ωB97M-V//r2SCAN+rVV10 with a CCSD(T) cluster correction gives the etch step (*Si)SiH2Cl + H2O(g) → *SiH + SiH2Cl(OH)(g) (H2O breaking the last Si-Si back bond) on Si(111), with one H on each top Si atom (1.15 nm² cell) (remark: r2SCAN+rVV10 missed its lab check on barriers) an intrinsic barrier from the adsorbed state of 1.57 eV, a TS energy relative to separated reactants of 1.37 eV, an ETS − E_products(ads) of 2.25 eV and a highest overall barrier between any state and a later state, with the desorption step counted of 1.57 eV.

ωB97M-V//r2SCAN+rVV10 predicts that the ligand transfer F* + SOCl2 → Cl* + SOFCl, which hands Cl to a top Hf atom (originally bonded to 5 F and 3 O) on fluorinated monoclinic HfO2(-111), with 18.3 F per nm² (1.31 nm² cell) (remark: r2SCAN+rVV10 missed its lab check on barriers; a higher saddle may lie on the way; other bonds change too; the barrier may be largely the molecule's release from another site; the starting site has a lower form; the surface is metastable, as it has a lower form) has an intrinsic barrier from the adsorbed state of 1.07 eV, a TS energy relative to separated reactants of 0.22 eV, an ETS − E_products(ads) of 0.13 eV and a highest overall barrier between any state and a later state, with the desorption step counted of 1.11 eV.

r2SCAN+rVV10 gives the reaction Hf-O-H* + SiCl4 → Hf-O-SiCl3* + HCl (next cycle's ligand exchange; following O-H* + HfCl4 → O-HfCl3* + HCl and then O-HfCl3* + H2O → O-HfCl2(OH)* + HCl and then O-HfCl2(OH)* + H2O → O-HfCl(OH)2* + HCl and then O-HfCl(OH)2* + H2O → O-Hf(OH)3* + HCl; the grafted Hf is bonded to one O and one OH of the surface) on OH-terminated α-cristobalite SiO2(101), 4.9 single SiOH/nm² (surface supercell of 1.63 nm²) (remark: this method missed its lab check on barriers) an activation energy from an intermediate of 1.04 eV, a transition state energy with respect to the isolated reactants of -0.21 eV, a reverse reaction barrier measured from an intermediate of 1.13 eV and an energetic span δE, max(Ej − Ei) with state j after state i, desorption included of 1.04 eV.

RPBE//r2SCAN+rVV10 gives the reaction Hf(OtBu)4 → C16H35HfO4* + H* (by C-H scission; Hf(OtBu)4 = tetrakis(tert-butoxo)hafnium) on Mo(110) (clean surface) (supercell area of 1.54 nm²) (remark: r2SCAN+rVV10 missed its lab check on barriers) a transition-state energy relative to the adsorbed state of 0.23 eV and a TS energy relative to separated reactants of 1.97 eV.

ωB97M-V//r2SCAN+rVV10 predicts that the reaction HfCl3* → HfCl2* + Cl* (further dissociation; following HfCl4 → HfCl3* + Cl*; the grafted Hf is bonded to three O of the surface) on bare wurtzite ZnO(10-10) (1.34 nm² cell) (remark: not checked against measurements) has an activation energy Ea of 0.06 eV and a reverse barrier of 0.50 eV.

rev-vdW-DF2//r2SCAN+rVV10 gives the etch step Cl2(g) → Cl (held as an anion, near the surface but with no covalent bond to it) + Cl (on the site's own Ge and its neighbour Si), with the surface's Ge-Si (the named bond) parted (the first reaction of Cl2 near the Ge-Si dimer bond of (*Si)2(*SiCl)GeCl) on 2×1-reconstructed Si0.5Ge0.5(100) surface, one Cl per dimer atom (site with one Si atom initially bonded to one Cl (2.04 Å) and three Ge (2.38, 2.39, 2.46 Å), 1.22 nm² surface cell) (remark: r2SCAN+rVV10 missed its lab check on barriers; another bond may react more easily; one random arrangement of the alloy) an intrinsic barrier from the adsorbed state of 0.45 eV, a TS energy relative to separated reactants of 0.26 eV, a reverse barrier of 0.51 eV and an overall barrier (largest rise from any state to a later one) of 0.45 eV.

ωB97M-V//r2SCAN+rVV10 predicts that the reaction MeSH → SMe* + H* (by S-H scission, opening one of the surface's Si-N bonds; MeSH = methanethiol) on amorphous Si3N4 film surface with NH2 and NH site densities of 4.3 and 4.3 nm⁻², respectively (supercell area of 1.16 nm²) (remark: r2SCAN+rVV10 missed its lab check on barriers; its edge-sharing tetrahedra may be unusually reactive; one patch of a glass that a learned potential made; the slab has a lower form) has a transition-state energy relative to the adsorbed state of 0.83 eV and a TS energy relative to separated reactants of 0.26 eV.

optB88-vdW//r2SCAN+rVV10 predicts that the reaction C4H9* + NH3 → C4H10 + NH2* at a full inhibitor layer of butanethiol (bound by BuSH → C4H9* + S* + ½ H2; 2.7 per nm²) on W(110) (clean surface) (supercell area of 1.48 nm²) (remark: r2SCAN+rVV10 missed its lab check on layers' densities and losses; includes a rearrangement of the surface) has a transition-state energy relative to the adsorbed state of 0.90 eV.

rev-vdW-DF2//r2SCAN+rVV10 gives the reaction SiH4(g) → SiH3* + H* (dissociative adsorption; SiH3 goes to the Ga adatom and H to the Ga rest atom) at an adatom and the nearest rest atom (bare Ga and bare Ga) on clean GaN(0001)-2×2 with Ga adatoms (1.05 nm² cell) (remark: r2SCAN+rVV10 missed its lab check on barriers; other bonds change too) a forward reaction barrier from the adsorbed state of 0.32 eV, a transition state energy with respect to the isolated reactants of -0.11 eV and an overall energy barrier (largest rise from any state to a later one) of 0.32 eV.

HSE06-D3(BJ)//r2SCAN+rVV10 predicts that the reaction O-H* + O-MoF5* → (O)2MoF4* + HF (later ligand exchange; following O-H* + MoF6 → O-MoF5* + HF; the grafted Mo is bonded to one O and one OH of the surface) on amorphous InGaZnO4 surface with an OH density of 6.9 nm⁻² (surface supercell of 1.16 nm²) (remark: r2SCAN+rVV10 missed its lab check on barriers; one patch of a glass that a learned potential made) has an activation energy Ea of 0.97 eV, a barrier for the back reaction of the adsorbed products of 0.53 eV and an energetic span δE, max(Ej − Ei) with state j after state i, desorption included of 0.97 eV.

r2SCAN+rVV10 predicts that the reaction C6H6N* + H2O → aniline + OH* at a full inhibitor layer of aniline (bound by aniline → C6H6N* + ½ H2; 5.4 per nm²) on bare Cu(111) (1.48 nm² cell) (remark: this method missed its lab check on layers' densities and losses; the reference surface relaxed to a lower form) has a transition-state energy relative to the adsorbed state of 0.32 eV, a TS energy relative to separated reactants of 0.11 eV, a ΔE, separated reactants → adsorbed products of -0.04 eV, a ΔEr for non-interacting reactants going to non-interacting products of 0.24 eV, an overall reaction energy, separated reactants to separated products (annealed surface) of 0.10 eV and a product desorption energy of 0.28 eV.

RPBE//r2SCAN+rVV10 gives the reaction HfCp2Me2 → C12H15Hf* + H* (by C-H scission, with the H going to the surface's N; HfCp2Me2 = bis(cyclopentadienyl)dimethylhafnium) on bare TiN(100) slab (supercell area of 1.16 nm²) (remark: r2SCAN+rVV10 missed its lab check on barriers) a transition-state energy relative to the adsorbed state of 1.46 eV and a TS energy relative to separated reactants of 1.91 eV.

r2SCAN+rVV10 gives the etch step *RuO + *Cl → RuOCl(g) (the Ru is an adatom, and takes Cl from the terrace) on (0001) surface of ruthenium carrying 4.0 Cl per nm² on the terrace (cell area 1.01 nm²) (remark: not checked against measurements; a higher saddle may lie on the way) an energy barrier of 0.41 eV.

rev-vdW-DF2//r2SCAN+rVV10 gives the reaction CoCp2 → C10H9Co* + H* (by C-H scission; CoCp2 = bis(cyclopentadienyl)cobalt) on Co(0001) (clean surface) (supercell area of 0.84 nm²) (remark: r2SCAN+rVV10 missed its lab check on barriers; crowded by its periodic images; the adsorbed molecule has a nearly broken bond) a transition-state energy relative to the adsorbed state of 0.37 eV.

rev-vdW-DF2//r2SCAN+rVV10 gives the ligand transfer F* + Hacac → acac* + HF, which hands acac to a top Hf atom (originally bonded to 6 F) on HfF4 in the amorphous phase (cell area 1.39 nm²) (remark: r2SCAN+rVV10 missed its lab check on barriers; a higher saddle may lie on the way; one site of one small amorphous model) an intrinsic barrier from the adsorbed state of 0.77 eV, a TS energy relative to separated reactants of -0.73 eV, an ETS − E_products(ads) of 0.14 eV and a highest overall barrier between any state and a later state, with the desorption step counted of 0.88 eV.

r2SCAN+rVV10 gives the reaction Hf-N + H2O → Hf-OH + H-N of one molecule with one Hf-N bond in amorphous Hf2Si2O5N2 (at one 2.08 Å bond picked as typical, with the attacked Hf bonded to 5 O and 2 N, and the leaving N to 1 Si and 2 Hf at angles of 106° and 122° to the bond) (remark: barely checked against measurements; a learned potential made the glass; other bonds change too; probably about 0.2 eV too low, to judge by coupled cluster on molecules; the search is unsure in glasses with a metal; includes the molecule's move from another atom, where it may react more easily; the attacked bond doesn't fully break) an activation energy relative to the molecule's lowest-energy state next to the bond of 1.67 eV.

ωB97M-V//r2SCAN+rVV10 predicts that the reaction O-H* + O-SiH3* → (O)2SiH2* + H2 (later ligand exchange; following O-H* + SiH3(NiPr2) → O-SiH3* + HNiPr2; the grafted Si is bonded to one O of the surface) on hydroxylated α-Al2O3(0001) surface (15.3 bridging OH nm⁻²) (surface supercell of 1.37 nm²) (remark: r2SCAN+rVV10 missed its lab check on barriers) has an activation energy Ea of 1.52 eV and a barrier for the back reaction of the adsorbed products of 1.87 eV.

optB88-vdW//r2SCAN+rVV10 gives the reaction HfCp2Me2 → Hf(C5H5)2Me* + Me* (HfCp2Me2 = bis(cyclopentadienyl)dimethylhafnium) on monoclinic ZrO2(-111), hydroxylated (4.5 bridging OH per nm²) (supercell area of 1.33 nm²) (remark: r2SCAN+rVV10 missed its lab check on barriers; a lower path may exist; includes a rearrangement of the surface) a transition-state energy relative to the adsorbed state of 0.59 eV.